Computed values

* 10 µm of 2H-BP, doped to 7e15 cm⁻³: VASP (PBE) reverse breakdown voltage V_BR 336 V, critical electric field 0.972 MV/cm, E(α_n = 10⁴ cm⁻¹) 1.13 MV/cm
* InCl₃(001) in C2/m: r²SCAN+rVV10 surface formation energy 0.09 J m⁻²
* orthorhombic WB: r2SCAN magnetization M 0.00 μB/atom
* SiC: 4H-SiC with 2 C and 3 O added, in charge state −1, structure da185c: our DFT code (PBEsol) E_rel (start = 0) -3.40 eV
* H₃CO–Si(NH)–O–Si(NH)–CN surface dimer at +1.5% strain: Quantum ESPRESSO (PBE, equivalent core) shift of the oxygen 1s core level 0.19 eV
* S in Al38Ga8In2N48 at +0.6% strain: HSE (32% exact exchange) energy above the strain-free binary end members 28 meV per cation
* ScMg₂ in Cmcm: r2SCAN (remark: the magnetic order is undecided) highest magnetic moment on any atom 0.32 Bohr magnetons, saturation magnetization 0.08 T, absolute value of the spin polarization at E_F 13 %, min(E_non-FM) − E_FM 0.0 meV per magnetic atom
* PbYF₇ in P2₁: r2SCAN V/N 15.5 Å³/atom
* Ni Σ5(310) with B and Hf: our DFT code (PBE) γ_GB -1.06 J m⁻², solute segregation energy -1.43 eV per solute, grain-boundary embrittlement energy E_emb -0.654 eV per solute
* RbZnScF₆ in F4̄3m: r2SCAN V/N 15.0 Å³/atom
* YPdAl₂(010) in Cmcm: RPBE (remark: on (010), with the saddle 0.48 eV below the gas) DFT-RPBE N₂ dissociation barrier starting from the gas-phase molecule 0.00 eV
* ZnTe:As,O ([As] = 10^17 cm⁻³, [O] = 10^17.4 cm⁻³) grown at 1000 °C with anion share 0.2: our DFT code (r²SCAN) log₁₀(p/cm⁻³) 18.08, log₁₀(compensating charge density/cm⁻³) 12.93, μ − μ_sat 0.349 eV
* BaBe₂Se₃ in Cmcm: HSE06 computed smallest valence-to-conduction band separation at the same k-point 3.32 eV
* Li2SrO2 in P-3m1: r2SCAN formation enthalpy -2.33 eV/atom
* BeGaAlTe₄(102) in I4̄, against: TiO2: r²SCAN+rVV10 ionization potential (semilocal DFT) 5.49 eV, electron affinity (semilocal DFT) 4.22 eV
* ThNi2Al3 in P6/mmm: r2SCAN V/N 16.4 Å³/atom